formula; case; functional; remark; result
gas-phase reaction ZnMe2(PMe3) → ZnMe2 + PMe3; -; a collision-limit estimate on CCSD(T)//PBE0-D3(BJ); "not checked against measurements; at the collision or kT/h limit"; log10 of the upper-bound first-order rate constant (s⁻¹) in the high-pressure limit at 200 °C 13.0
gas-phase reaction TeI → Te + I; -; a collision-limit estimate on PBE0-D3(BJ); "not checked against measurements; spin-orbit coupling is treated only roughly"; "log10 of the upper-bound first-order rate constant (s⁻¹) in the high-pressure limit at 200 °C -6.4; log10 of the upper-bound first-order rate constant (s⁻¹) in the high-pressure limit at 300 °C -2.8; log10 of the upper-bound first-order rate constant (s⁻¹) in the high-pressure limit at 400 °C -0.3"
gas-phase reaction [InH2Cl]2 → 2 InH2Cl; -; a collision-limit estimate on ωB97M(2)//PBE0-D3(BJ); not checked against measurements; "log10 of the upper-bound first-order rate constant (s⁻¹) in the high-pressure limit at 200 °C 3.3; log10 of the upper-bound first-order rate constant (s⁻¹) in the high-pressure limit at 300 °C 5.8; log10 of the upper-bound first-order rate constant (s⁻¹) in the high-pressure limit at 400 °C 7.6"
gas-phase reaction RhCp(CO)(CNMe) → RhCp(CNMe) + CO; CNMe: methyl isocyanide; a collision-limit estimate on PBE0-D3(BJ); "not checked against measurements; a ground state's spin is unsure"; "log10 of the upper-bound first-order rate constant (s⁻¹) in the high-pressure limit at 200 °C -8.7; log10 of the upper-bound first-order rate constant (s⁻¹) in the high-pressure limit at 300 °C -4.0; log10 of the upper-bound first-order rate constant (s⁻¹) in the high-pressure limit at 400 °C -0.7"